Computed values

1. intermetallic Zr<sub>4</sub>Co<sub>7</sub>Sn<sub>4</sub> (R3m, No. 160): r2SCAN volume 16.1 Å³ per atom
2. copper sulfide Cu<sub>3</sub>S<sub>2</sub> (R3m, No. 160): PBEsol magnetic moment 0.00 μB per atom
3. Rb<sub>2</sub>Nb<sub>40</sub>Sb<sub>11</sub>Te<sub>4</sub>I<sub>2</sub> (Imm2, No. 44): r2SCAN+rVV10 formation energy -0.44 eV per atom
4. Pd3Bi2S2 (I213): r2SCAN magnetic moment 0.00 μB per atom
5. V<sub>2</sub>C (divanadium carbide) (P-3m1, No. 164): r2SCAN bulk modulus 236 GPa
6. intermetallic Fe<sub>3</sub>Co(221) slab (P4/mmm, No. 123): r2SCAN work function 4.23 eV
7. intermetallic Mg<sub>5</sub>IrPt<sub>5</sub>Zn (Imm2, No. 44): r2SCAN shear modulus 56 GPa, Young's modulus 150 GPa
8. intermetallic ReRh (Pmma, No. 51): r2SCAN, from the Fermi surface mean plasma frequency 5.74 eV
9. marcasite iron ditelluride (Pnnm, No. 58): r2SCAN bulk modulus 97 GPa
10. In<sub>3</sub>(PO<sub>4</sub>)<sub>2</sub> (I-43d, No. 220): r2SCAN shear modulus 24 GPa, Young's modulus 64 GPa
11. RbGa4O(OH)3F8 (P1): r2SCAN bulk modulus 69 GPa
12. intermetallic Ta<sub>7</sub>Nb<sub>2</sub>Bi<sub>2</sub> (I4/mmm, No. 139): r2SCAN volume 20.6 Å³ per atom